Relaxed structures from a DFT study of the reaction N-H* + Mn(iPr-amd)2 → N-Mn(iPr-amd)* + HiPr-amd (first ligand exchange; iPr-amd = N,N'-diisopropylacetamidinato) on β-Si3N4(0001) with 6.0 NH2 and 6.0 NH per nm²

They can include metastable forms and reference structures, such as a clean host or a free molecule. Learned potentials proposed many of the starting structures, and made any amorphous part.

A slab (H45N69Si45), relaxed in r2SCAN+rVV10 with the first 60 atoms held:
159
Lattice="13.1581 0 0 -6.5791 11.3953 0 0 0 30" pbc="T T F"
H 10.907 0.976 6
H 6.859 1.361 6
H 1.971 1.461 6
H 4.328 4.775 6
H 0.28 5.159 6
H 8.55 5.26 6
H -2.251 8.573 6
H 6.859 8.958 6
H 1.971 9.058 6
H 4.546 1.866 6.36
H -0.657 2.727 6.36
H 9.268 3.005 6.359
H -2.033 5.664 6.36
H 5.922 6.525 6.36
H 2.69 6.803 6.359
H 4.546 9.463 6.36
H -0.657 10.323 6.36
H -3.89 10.602 6.359
N 8.772 0 7.197
Si 10.487 0.212 7.197
Si 7.731 1.378 7.197
Si 1.52 2.207 7.197
N -0.203 2.392 7.197
N 4.609 2.426 7.197
N 8.752 2.779 7.197
N 2.193 3.798 7.197
Si 3.908 4.011 7.197
Si 1.152 5.177 7.197
Si 8.099 6.006 7.197
N -1.97 6.225 7.197
N 6.376 6.19 7.197
N 2.173 6.577 7.197
N -4.386 7.597 7.197
Si -2.672 7.809 7.197
Si 7.731 8.975 7.197
Si 1.52 9.804 7.197
N -0.203 9.989 7.197
N 4.609 10.023 7.197
N -4.406 10.375 7.197
N 4.386 0 8.649
N 10.985 1.02 8.649
N 1.97 1.372 8.649
N 6.782 1.406 8.649
Si 5.059 1.591 8.649
Si -1.152 2.42 8.649
Si 9.251 3.586 8.649
N -2.193 3.798 8.649
N 4.406 4.818 8.649
N 0.203 5.205 8.649
N 8.549 5.171 8.649
Si -1.52 5.39 8.649
Si 5.427 6.218 8.649
Si 2.672 7.384 8.649
N 4.386 7.597 8.649
N -2.173 8.617 8.649
N 1.97 8.969 8.649
N 6.782 9.003 8.649
Si 5.059 9.188 8.649
Si -1.152 10.017 8.649
Si -3.908 11.183 8.649
N 8.772 0 10.132
Si 10.493 0.2 10.102
Si 7.738 1.39 10.102
Si 1.506 2.208 10.102
N -0.219 2.392 10.095
N 4.617 2.413 10.095
N 8.76 2.792 10.095
N 2.193 3.798 10.131
Si 3.914 3.999 10.102
Si 1.159 5.189 10.102
Si 8.085 6.006 10.102
N -1.962 6.212 10.095
N 6.36 6.19 10.095
N 2.181 6.591 10.095
N -4.386 7.597 10.131
Si -2.665 7.797 10.102
Si 7.738 8.987 10.102
Si 1.506 9.805 10.102
N -0.219 9.988 10.095
N 4.617 10.01 10.095
N -4.399 10.389 10.095
N 4.386 0 11.649
N 10.99 1.003 11.556
N 1.952 1.376 11.556
N 6.795 1.419 11.556
Si 5.075 1.587 11.557
Si -1.163 2.408 11.557
Si 9.246 3.602 11.556
N -2.194 3.799 11.649
N 4.411 4.801 11.556
N 0.215 5.218 11.556
N 8.531 5.175 11.556
Si -1.504 5.385 11.556
Si 5.416 6.207 11.556
Si 2.667 7.4 11.557
N 4.386 7.597 11.649
N -2.169 8.6 11.556
N 1.952 8.973 11.556
N 6.795 9.016 11.556
Si 5.075 9.184 11.556
Si -1.163 10.005 11.556
Si -3.912 11.198 11.556
N -0.157 2.42 12.938
N 4.562 2.453 12.938
N 8.752 2.725 12.938
N 6.422 6.218 12.938
N -2.017 6.251 12.938
N 2.174 6.523 12.938
N -0.157 10.015 12.938
N 4.562 10.05 12.938
N -4.405 10.321 12.938
Si 10.476 0.227 13.019
Si 7.723 1.362 13.02
Si 1.537 2.209 13.019
Si 3.897 4.025 13.019
Si 1.144 5.161 13.019
Si 8.116 6.007 13.019
Si -2.682 7.824 13.019
Si 7.723 8.959 13.019
Si 1.537 9.806 13.019
N 8.772 0 13.184
N 2.193 3.799 13.184
N -4.386 7.597 13.184
H 4.146 1.82 13.621
H 9.507 2.684 13.621
H -0.497 3.098 13.62
H -2.433 5.618 13.62
H 2.932 6.477 13.619
H 6.082 6.895 13.62
H 4.145 9.417 13.62
H -3.647 10.276 13.62
H -0.499 10.69 13.621
N 10.916 1.129 14.427
N 6.723 1.291 14.428
N 2.099 1.376 14.427
N 4.336 4.928 14.427
N 0.143 5.091 14.427
N 8.677 5.175 14.427
N -2.242 8.725 14.428
N 6.722 8.89 14.427
N 2.1 8.974 14.427
H 1.787 0.425 14.557
H 11.896 1.334 14.563
H 6.058 2.037 14.571
H 8.361 4.226 14.564
H 5.316 5.132 14.561
H -0.525 5.837 14.56
H 1.79 8.023 14.563
H -1.262 8.926 14.565
H 6.055 9.637 14.559
H 10.481 0.811 15.282
H 7.213 1.061 15.28
H 2.029 1.91 15.282
H 3.905 4.605 15.281
H 0.639 4.881 15.282
H 8.615 5.713 15.281
H -2.678 8.404 15.28
H 7.218 8.681 15.282
H 2.047 9.51 15.282

A slab (C8H61MnN71Si45, net moment 5 μB), relaxed in r2SCAN+rVV10 with the first 60 atoms held:
186
Lattice="13.1581 0 0 -6.5791 11.3953 0 0 0 30" pbc="T T F"
H 10.907 0.976 6
H 6.859 1.361 6
H 1.971 1.461 6
H 4.328 4.775 6
H 0.28 5.159 6
H 8.55 5.26 6
H -2.251 8.573 6
H 6.859 8.958 6
H 1.971 9.058 6
H 4.546 1.866 6.36
H -0.657 2.727 6.36
H 9.269 3.005 6.359
H -2.033 5.664 6.36
H 5.922 6.525 6.36
H 2.689 6.803 6.359
H 4.546 9.463 6.36
H -0.657 10.323 6.36
H -3.89 10.602 6.359
N 8.772 0 7.197
Si 10.487 0.212 7.197
Si 7.731 1.379 7.197
Si 1.52 2.207 7.197
N -0.203 2.392 7.197
N 4.609 2.426 7.197
N 8.752 2.779 7.197
N 2.193 3.798 7.197
Si 3.908 4.011 7.197
Si 1.152 5.177 7.197
Si 8.099 6.006 7.197
N -1.97 6.225 7.197
N 6.376 6.191 7.197
N 2.173 6.577 7.197
N -4.386 7.597 7.197
Si -2.672 7.809 7.197
Si 7.731 8.975 7.197
Si 1.52 9.804 7.197
N -0.203 9.989 7.197
N 4.609 10.023 7.197
N -4.406 10.375 7.197
N 4.386 0 8.649
N 10.985 1.02 8.649
N 1.97 1.372 8.649
N 6.783 1.406 8.649
Si 5.059 1.591 8.649
Si -1.152 2.42 8.649
Si 9.251 3.586 8.649
N -2.193 3.799 8.649
N 4.406 4.818 8.649
N 0.203 5.205 8.649
N 8.549 5.171 8.649
Si -1.52 5.389 8.649
Si 5.427 6.218 8.649
Si 2.672 7.384 8.649
N 4.386 7.597 8.649
N -2.173 8.617 8.649
N 1.97 8.969 8.649
N 6.782 9.003 8.649
Si 5.059 9.188 8.649
Si -1.152 10.017 8.649
Si -3.908 11.183 8.649
N 8.773 -0.001 10.125
Si 10.492 0.197 10.098
Si 7.741 1.389 10.1
Si 1.507 2.212 10.093
N -0.218 2.387 10.091
N 4.615 2.413 10.098
N 8.757 2.795 10.096
N 2.192 3.799 10.119
Si 3.911 4.002 10.097
Si 1.156 5.19 10.11
Si 8.086 6.009 10.101
N -1.96 6.213 10.097
N 6.361 6.196 10.094
N 2.181 6.592 10.096
N -4.386 7.599 10.129
Si -2.665 7.796 10.103
Si 7.737 8.988 10.104
Si 1.506 9.804 10.102
N -0.219 9.988 10.096
N 4.619 10.009 10.095
N -4.397 10.39 10.099
N 1.962 1.377 11.549
Si -1.176 2.41 11.541
N 4.41 4.809 11.543
N 10.982 1.003 11.551
N 6.799 1.405 11.554
Si 5.081 1.584 11.552
Si 9.244 3.611 11.555
N -2.196 3.804 11.647
N 0.221 5.213 11.562
N 8.533 5.183 11.557
Si -1.492 5.391 11.563
Si 5.418 6.21 11.556
Si 2.661 7.398 11.562
N -2.177 8.605 11.557
N 1.954 8.977 11.556
N 6.797 9.023 11.561
Si 5.074 9.184 11.559
Si -1.164 10.002 11.556
Si -3.91 11.196 11.561
N 4.388 0 11.657
N 4.384 7.598 11.655
N -0.171 2.413 12.919
N 4.597 2.477 12.929
N 8.744 2.735 12.937
N 6.425 6.215 12.938
N -1.996 6.263 12.944
N 2.146 6.542 12.947
N -0.158 10.009 12.938
N 4.564 10.054 12.94
Si 10.474 0.229 13.016
Si 7.73 1.364 13.014
Si 1.521 2.243 12.971
Si 3.905 4.041 13.007
Si 8.123 6.016 13.023
Si -2.675 7.825 13.025
Si 7.723 8.972 13.028
Si 1.537 9.8 13.021
N -4.421 10.355 12.962
N 2.212 3.803 13.115
Si 1.119 5.173 13.07
N -4.384 7.61 13.184
N 2.19 11.392 13.181
H 9.5 2.69 13.62
H -0.489 3.139 13.567
H 2.883 6.533 13.648
H 6.08 6.885 13.623
H 4.148 9.421 13.622
H -3.669 10.302 13.648
H -0.531 10.637 13.645
H -2.342 5.635 13.665
H 4.604 1.9 13.759
N 10.896 1.141 14.417
N 4.319 4.92 14.423
N 8.686 5.191 14.434
N -2.243 8.732 14.439
N 6.72 8.891 14.434
N 2.092 8.982 14.438
N 6.748 1.332 14.452
N 0.299 4.943 14.53
H 11.858 1.398 14.573
N 1.762 1.578 14.589
H 8.381 4.239 14.58
H 5.275 5.159 14.632
H 1.758 8.043 14.605
H -1.253 8.861 14.598
H 6.044 9.628 14.573
H 1.308 0.677 14.717
H 6.331 2.212 14.727
H -0.396 5.621 14.809
H 2.721 1.467 14.901
H 7.241 0.94 15.244
H 3.745 4.799 15.244
H 10.436 0.872 15.274
H 8.648 5.729 15.287
H -2.692 8.389 15.277
H 7.211 8.669 15.289
H 2.077 9.537 15.281
Mn 1.085 3.517 15.713
H 4.515 2.829 16.084
H 10.848 3.156 16.353
H 4.027 1.351 16.939
H -1.501 5.452 17.036
C 4.466 2.343 17.063
H 4.372 5.11 17.343
H 5.488 2.222 17.431
C 10.849 2.87 17.408
H 11.025 1.794 17.471
N 2.296 3.347 17.473
N 0.064 3.31 17.555
H 9.863 3.089 17.826
C 3.63 3.189 18.019
C -1.485 5.136 18.082
C 1.204 3.367 18.238
C -1.217 3.629 18.15
C 4.296 4.543 18.273
H -2.445 5.391 18.539
H -0.7 5.7 18.59
H 5.303 4.42 18.682
H 3.589 2.646 18.973
H 3.708 5.139 18.974
H -1.243 3.318 19.205
C 1.229 3.456 19.743
H 2.237 3.548 20.136
H 0.656 4.324 20.074
H 0.76 2.575 20.186

A slab (C8H61MnN71Si45, net moment 5 μB), relaxed in r2SCAN+rVV10 with the first 60 atoms held:
186
Lattice="13.1581 0 0 -6.5791 11.3953 0 0 0 30" pbc="T T F"
H 10.907 0.976 6
H 6.859 1.361 6
H 1.971 1.461 6
H 4.328 4.775 6
H 0.28 5.159 6
H 8.55 5.26 6
H -2.251 8.573 6
H 6.859 8.958 6
H 1.971 9.058 6
H 4.546 1.866 6.36
H -0.657 2.727 6.36
H 9.269 3.005 6.359
H -2.033 5.664 6.36
H 5.922 6.525 6.36
H 2.689 6.803 6.359
H 4.546 9.463 6.36
H -0.657 10.323 6.36
H -3.89 10.602 6.359
N 8.772 0 7.197
Si 10.487 0.212 7.197
Si 7.731 1.379 7.197
Si 1.52 2.207 7.197
N -0.203 2.392 7.197
N 4.609 2.426 7.197
N 8.752 2.779 7.197
N 2.193 3.798 7.197
Si 3.908 4.011 7.197
Si 1.152 5.177 7.197
Si 8.099 6.006 7.197
N -1.97 6.225 7.197
N 6.376 6.191 7.197
N 2.173 6.577 7.197
N -4.386 7.597 7.197
Si -2.672 7.809 7.197
Si 7.731 8.975 7.197
Si 1.52 9.804 7.197
N -0.203 9.989 7.197
N 4.609 10.023 7.197
N -4.406 10.375 7.197
N 4.386 0 8.649
N 10.985 1.02 8.649
N 1.97 1.372 8.649
N 6.783 1.406 8.649
Si 5.059 1.591 8.649
Si -1.152 2.42 8.649
Si 9.251 3.586 8.649
N -2.193 3.799 8.649
N 4.406 4.818 8.649
N 0.203 5.205 8.649
N 8.549 5.171 8.649
Si -1.52 5.389 8.649
Si 5.427 6.218 8.649
Si 2.672 7.384 8.649
N 4.386 7.597 8.649
N -2.173 8.617 8.649
N 1.97 8.969 8.649
N 6.782 9.003 8.649
Si 5.059 9.188 8.649
Si -1.152 10.017 8.649
Si -3.908 11.183 8.649
N 8.773 -0.001 10.126
Si 10.492 0.198 10.099
Si 7.741 1.389 10.1
Si 1.508 2.213 10.091
N -0.218 2.388 10.09
N 4.615 2.413 10.098
N 8.758 2.795 10.096
N 2.192 3.799 10.118
Si 3.91 4.003 10.098
Si 1.156 5.191 10.112
Si 8.085 6.009 10.101
N -1.96 6.212 10.098
N 6.361 6.196 10.094
N 2.179 6.593 10.097
N -4.386 7.599 10.129
Si -2.665 7.796 10.103
Si 7.737 8.987 10.103
Si 1.507 9.804 10.102
N -0.219 9.989 10.095
N 4.618 10.009 10.096
N -4.397 10.389 10.098
N 1.965 1.377 11.542
Si -1.174 2.41 11.541
N 4.41 4.809 11.543
N 10.981 1.005 11.552
N 6.8 1.406 11.555
Si 5.082 1.584 11.551
Si 9.246 3.61 11.555
N -2.194 3.803 11.648
N 0.221 5.213 11.566
N 8.534 5.183 11.556
Si -1.492 5.391 11.565
Si 5.417 6.211 11.555
Si 2.659 7.397 11.564
N -2.175 8.604 11.557
N 1.954 8.978 11.557
N 6.796 9.022 11.56
Si 5.073 9.184 11.559
Si -1.163 10.002 11.556
Si -3.909 11.196 11.559
N 4.389 0 11.657
N 4.382 7.598 11.656
N -0.167 2.406 12.918
N 4.597 2.478 12.928
N 8.745 2.735 12.938
N 6.425 6.216 12.937
N -1.996 6.262 12.945
N 2.144 6.542 12.95
N -0.157 10.011 12.938
N 4.563 10.055 12.941
Si 10.474 0.232 13.017
Si 7.73 1.365 13.015
Si 1.527 2.239 12.965
Si 3.906 4.041 13.008
Si 8.122 6.017 13.019
Si -2.676 7.826 13.024
Si 7.723 8.972 13.026
Si 1.537 9.802 13.022
N -4.42 10.353 12.958
N 2.212 3.803 13.115
Si 1.118 5.171 13.078
N -4.384 7.61 13.183
N 2.19 11.394 13.183
H 9.498 2.695 13.625
H -0.489 3.126 13.57
H 6.079 6.886 13.622
H 4.146 9.422 13.623
H -3.672 10.306 13.648
H -0.53 10.641 13.644
H -2.348 5.634 13.665
H 2.881 6.536 13.652
H 4.598 1.9 13.757
N 10.898 1.139 14.427
N 4.324 4.916 14.425
N 8.68 5.193 14.432
N -2.243 8.734 14.437
N 6.721 8.892 14.433
N 2.092 8.983 14.439
N 6.748 1.333 14.453
N 0.303 4.938 14.542
H 11.867 1.375 14.58
N 1.785 1.565 14.568
H 8.371 4.243 14.578
H 5.28 5.156 14.633
H 1.755 8.045 14.605
H -1.253 8.863 14.594
H 6.043 9.628 14.57
H 1.325 0.67 14.711
H 6.324 2.21 14.725
H -0.409 5.601 14.816
H 2.742 1.462 14.887
H 7.243 0.946 15.246
H 3.75 4.801 15.246
H 10.461 0.813 15.278
H 8.624 5.737 15.282
H -2.689 8.386 15.276
H 7.212 8.674 15.289
H 2.073 9.538 15.283
Mn 1.059 3.485 15.703
H 4.491 2.816 16.138
H 11.192 2.497 16.829
H 4.136 1.256 16.906
H 12.024 0.179 17.124
C 4.456 2.284 17.093
N -0.009 2.612 17.311
H 5.47 2.257 17.5
N 2.17 3.037 17.458
H 4.003 5.013 17.457
C 11.799 2.253 17.709
H 10.534 0.516 18.024
C 11.6 0.752 17.952
C 3.492 2.992 18.045
C 1.087 2.543 18.06
C 3.981 4.404 18.365
H -1.816 4.169 18.598
C 11.235 3.111 18.846
H 4.987 4.391 18.791
H 12.074 0.407 18.872
H 3.482 2.424 18.983
H 10.173 2.897 18.992
H 3.308 4.892 19.072
H 1.766 1.051 19.446
C 1.155 1.958 19.449
H 0.175 1.7 19.83
H -1.418 2.936 19.797
H 1.621 2.662 20.141

A slab (C8H61MnN71Si45, net moment 5 μB), relaxed in r2SCAN+rVV10 with the first 60 atoms held:
186
Lattice="13.1581 0 0 -6.5791 11.3953 0 0 0 30" pbc="T T F"
H 10.907 0.976 6
H 6.859 1.361 6
H 1.971 1.461 6
H 4.328 4.775 6
H 0.28 5.159 6
H 8.55 5.26 6
H -2.251 8.573 6
H 6.859 8.958 6
H 1.971 9.058 6
H 4.546 1.866 6.36
H -0.657 2.727 6.36
H 9.269 3.005 6.359
H -2.033 5.664 6.36
H 5.922 6.525 6.36
H 2.689 6.803 6.359
H 4.546 9.463 6.36
H -0.657 10.323 6.36
H -3.89 10.602 6.359
N 8.772 0 7.197
Si 10.487 0.212 7.197
Si 7.731 1.379 7.197
Si 1.52 2.207 7.197
N -0.203 2.392 7.197
N 4.609 2.426 7.197
N 8.752 2.779 7.197
N 2.193 3.798 7.197
Si 3.908 4.011 7.197
Si 1.152 5.177 7.197
Si 8.099 6.006 7.197
N -1.97 6.225 7.197
N 6.376 6.191 7.197
N 2.173 6.577 7.197
N -4.386 7.597 7.197
Si -2.672 7.809 7.197
Si 7.731 8.975 7.197
Si 1.52 9.804 7.197
N -0.203 9.989 7.197
N 4.609 10.023 7.197
N -4.406 10.375 7.197
N 4.386 0 8.649
N 10.985 1.02 8.649
N 1.97 1.372 8.649
N 6.783 1.406 8.649
Si 5.059 1.591 8.649
Si -1.152 2.42 8.649
Si 9.251 3.586 8.649
N -2.193 3.799 8.649
N 4.406 4.818 8.649
N 0.203 5.205 8.649
N 8.549 5.171 8.649
Si -1.52 5.389 8.649
Si 5.427 6.218 8.649
Si 2.672 7.384 8.649
N 4.386 7.597 8.649
N -2.173 8.617 8.649
N 1.97 8.969 8.649
N 6.782 9.003 8.649
Si 5.059 9.188 8.649
Si -1.152 10.017 8.649
Si -3.908 11.183 8.649
Si 10.492 0.197 10.098
Si 7.741 1.389 10.099
Si 1.507 2.212 10.093
N -0.218 2.387 10.091
N 4.615 2.413 10.098
N 8.757 2.795 10.096
N 2.192 3.799 10.119
Si 3.911 4.002 10.097
Si 1.156 5.19 10.11
Si 8.086 6.009 10.101
N -1.96 6.212 10.098
N 6.361 6.196 10.094
N 2.181 6.592 10.096
N -4.386 7.599 10.129
Si -2.665 7.796 10.103
Si 7.737 8.988 10.104
Si 1.507 9.804 10.102
N -0.219 9.988 10.096
N 4.619 10.009 10.095
N -4.397 10.39 10.099
N 2.194 11.394 10.125
N 1.962 1.377 11.549
Si -1.176 2.41 11.542
N 4.41 4.809 11.543
N 10.982 1.003 11.55
N 6.799 1.405 11.554
Si 5.081 1.584 11.551
Si 9.244 3.611 11.555
N -2.196 3.804 11.648
N 0.221 5.212 11.563
N 8.533 5.183 11.557
Si -1.492 5.391 11.563
Si 5.418 6.211 11.556
Si 2.66 7.397 11.562
N -2.177 8.605 11.557
N 1.954 8.977 11.556
N 6.797 9.022 11.561
Si 5.074 9.184 11.559
Si -1.164 10.002 11.556
Si -3.91 11.197 11.562
N 4.388 -0.001 11.657
N 4.384 7.598 11.655
N -0.171 2.412 12.92
N 4.596 2.477 12.928
N 8.743 2.735 12.937
N 6.426 6.215 12.938
N -1.995 6.263 12.944
N 2.146 6.542 12.947
N -0.158 10.009 12.938
N 4.565 10.054 12.94
Si 10.474 0.229 13.016
Si 7.73 1.363 13.013
Si 1.522 2.242 12.972
Si 3.906 4.04 13.007
Si 8.123 6.016 13.022
Si -2.675 7.826 13.025
Si 7.722 8.972 13.028
Si 1.537 9.8 13.021
N -4.421 10.355 12.962
N 2.212 3.803 13.116
Si 1.118 5.173 13.071
N -4.383 7.61 13.184
N 2.19 11.392 13.18
H 9.5 2.689 13.619
H -0.488 3.137 13.57
H 2.883 6.532 13.649
H 6.08 6.886 13.623
H 4.148 9.422 13.623
H -3.67 10.304 13.65
H -0.531 10.636 13.645
H -2.342 5.635 13.666
H 4.607 1.901 13.759
N 10.892 1.143 14.416
N 4.321 4.921 14.422
N 8.685 5.19 14.433
N -2.243 8.732 14.438
N 6.72 8.89 14.434
N 2.093 8.982 14.438
N 6.749 1.331 14.451
N 0.299 4.941 14.532
H 11.853 1.404 14.578
N 1.765 1.579 14.591
H 8.381 4.239 14.579
H 5.28 5.157 14.626
H 1.759 8.043 14.606
H -1.253 8.86 14.599
H 6.044 9.627 14.574
H 1.306 0.682 14.723
H 6.335 2.211 14.728
H -0.398 5.616 14.812
H 2.725 1.462 14.898
H 7.241 0.936 15.242
H 3.757 4.786 15.247
H 10.424 0.883 15.27
H 8.646 5.729 15.287
H -2.695 8.391 15.277
H 7.21 8.666 15.288
H 2.079 9.537 15.281
Mn 1.115 3.532 15.715
H 4.563 2.796 16.067
H 10.941 3.289 16.329
H 4.072 1.339 16.953
C 4.519 2.33 17.056
H 11.073 1.831 17.324
H 4.47 5.093 17.267
H -1.372 5.515 17.269
H 5.543 2.209 17.419
C 10.915 2.911 17.355
N 2.358 3.359 17.456
N 0.129 3.302 17.577
H 9.924 3.108 17.772
C 3.695 3.203 17.998
C 1.28 3.346 18.241
C -1.156 3.578 18.187
C 4.376 4.556 18.214
C -1.4 5.086 18.274
H 5.378 4.432 18.635
H -2.373 5.308 18.721
H 3.793 5.184 18.89
H -0.626 5.576 18.868
H 3.655 2.687 18.967
H -1.207 3.154 19.201
C 1.367 3.354 19.746
H 1.474 2.332 20.12
H 2.227 3.924 20.093
H 0.471 3.776 20.194

A slab (C8H61MnN71Si45, net moment 5 μB), relaxed in r2SCAN+rVV10 with the first 60 atoms held:
186
Lattice="13.1581 0 0 -6.5791 11.3953 0 0 0 30" pbc="T T F"
H 10.907 0.976 6
H 6.859 1.361 6
H 1.971 1.461 6
H 4.328 4.775 6
H 0.28 5.159 6
H 8.55 5.26 6
H -2.251 8.573 6
H 6.859 8.958 6
H 1.971 9.058 6
H 4.546 1.866 6.36
H -0.657 2.727 6.36
H 9.268 3.005 6.359
H -2.033 5.664 6.36
H 5.922 6.525 6.36
H 2.69 6.803 6.359
H 4.546 9.463 6.36
H -0.657 10.323 6.36
H -3.89 10.602 6.359
N 8.772 0 7.197
Si 10.487 0.212 7.197
Si 7.731 1.378 7.197
Si 1.52 2.207 7.197
N -0.203 2.392 7.197
N 4.609 2.426 7.197
N 8.752 2.779 7.197
N 2.193 3.798 7.197
Si 3.908 4.011 7.197
Si 1.152 5.177 7.197
Si 8.099 6.006 7.197
N -1.97 6.225 7.197
N 6.376 6.19 7.197
N 2.173 6.577 7.197
N -4.386 7.597 7.197
Si -2.672 7.809 7.197
Si 7.731 8.975 7.197
Si 1.52 9.804 7.197
N -0.203 9.989 7.197
N 4.609 10.023 7.197
N -4.406 10.375 7.197
N 4.386 0 8.649
N 10.985 1.02 8.649
N 1.97 1.372 8.649
N 6.782 1.406 8.649
Si 5.059 1.591 8.649
Si -1.152 2.42 8.649
Si 9.251 3.586 8.649
N -2.193 3.798 8.649
N 4.406 4.818 8.649
N 0.203 5.205 8.649
N 8.549 5.171 8.649
Si -1.52 5.39 8.649
Si 5.427 6.218 8.649
Si 2.672 7.384 8.649
N 4.386 7.597 8.649
N -2.173 8.617 8.649
N 1.97 8.969 8.649
N 6.782 9.003 8.649
Si 5.059 9.188 8.649
Si -1.152 10.017 8.649
Si -3.908 11.183 8.649
N 8.773 -0.001 10.129
Si 10.499 0.196 10.1
Si 7.742 1.391 10.099
Si 1.505 2.209 10.1
N -0.216 2.4 10.089
N 4.614 2.41 10.092
N 8.757 2.797 10.095
N 2.192 3.8 10.133
Si 3.913 3.996 10.096
Si 1.158 5.191 10.102
Si 8.088 6.008 10.102
N -1.963 6.216 10.094
N 6.364 6.19 10.091
N 2.183 6.589 10.095
N -4.389 7.601 10.139
Si -2.667 7.801 10.104
Si 7.726 8.989 10.11
Si 1.51 9.805 10.1
N -0.216 9.982 10.096
N 4.616 10.003 10.107
N -4.401 10.388 10.096
N 10.979 1.023 11.537
Si 5.08 1.578 11.546
Si -1.169 2.416 11.544
N 4.415 4.8 11.546
Si 5.415 6.212 11.544
N 1.954 1.376 11.555
N 6.798 1.424 11.551
Si 9.248 3.602 11.559
N -2.193 3.809 11.645
N 0.216 5.237 11.56
N 8.528 5.176 11.56
Si -1.506 5.394 11.557
Si 2.678 7.398 11.553
N 4.389 7.592 11.649
N -2.167 8.598 11.564
N 1.958 8.968 11.555
N 6.787 9.017 11.571
Si 5.051 9.211 11.62
Si -1.151 9.998 11.563
Si -3.905 11.201 11.551
N -2.185 11.387 11.646
N 4.541 2.436 12.919
N -0.15 2.454 12.916
N 8.762 2.729 12.947
N 6.425 6.227 12.928
N -2.024 6.253 12.944
N 2.189 6.528 12.95
N -0.137 10.013 12.947
N -4.393 10.331 12.941
Si 10.512 0.196 12.997
Si 7.729 1.367 13.014
Si 1.536 2.219 13.01
Si 3.895 4.011 12.992
Si 1.145 5.17 13.021
Si 8.12 6.008 13.022
Si -2.685 7.826 13.026
Si 7.733 8.974 13.01
Si 1.567 9.828 13.001
N 4.542 10.026 12.998
N 8.785 0.013 13.179
N 2.193 3.808 13.178
N 8.763 7.602 13.197
H 4.115 1.808 13.6
H 9.537 2.643 13.607
H -0.488 3.135 13.595
H -2.443 5.617 13.622
H 2.972 6.428 13.597
H 6.032 6.846 13.63
H -3.625 10.265 13.61
H -0.462 10.724 13.605
N 10.989 1.133 14.377
N 6.688 1.291 14.39
N 2.085 1.391 14.426
H 11.972 1.381 14.359
N 4.384 4.887 14.398
N 0.148 5.103 14.43
N 8.674 5.176 14.428
N -2.249 8.739 14.428
H 1.831 0.42 14.527
H 5.995 2.022 14.47
H 8.402 4.209 14.539
H 5.384 4.994 14.495
H 1.743 7.994 14.452
H -1.274 8.973 14.548
N 2.066 8.96 14.469
N 6.763 9.049 14.482
H -0.533 5.837 14.561
H 6.603 10.023 14.729
Mn 4.288 9.219 14.878
H 10.79 0.624 15.231
H 7.166 1.141 15.266
H 1.964 1.9 15.29
H 3.992 4.51 15.25
H 0.638 4.89 15.288
H 8.591 5.691 15.293
H -2.668 8.42 15.29
H 7.234 8.611 15.267
H 1.685 9.425 15.29
H 6.028 6.456 15.665
H 9.116 1.371 16
H 3.3 6.188 16.318
C 6.135 6.445 16.747
N 4.662 8.388 16.791
H 8.066 0.225 16.866
H 11.551 1.704 16.87
N 3.909 10.511 16.879
C 8.868 0.96 16.98
H 7.045 6.996 17.001
H 6.263 5.409 17.072
C 3.663 6.239 17.346
C 4.927 7.102 17.406
C 4.343 9.447 17.539
C 10.076 0.298 17.634
H 8.498 1.776 17.605
H 3.844 5.224 17.713
C 11.222 1.296 17.827
H 2.878 6.689 17.958
H 12.078 0.809 18.298
H 10.909 2.132 18.458
H 5.178 7.22 18.465
H 3.152 11.392 18.63
C 4.509 9.397 19.044
H 5.491 8.997 19.295
H 3.766 8.739 19.502
H 4.425 10.374 19.508
